DFT results

1. diffusion of the interstitial O along the Σ3 (111)[1-10] symmetric tilt grain boundary in CsCl-type NiAl: DFT (PBEsol) (remark: not checked against measurements) segregation energy from the same defect in bulk NiAl (negative if bound) -1.32 eV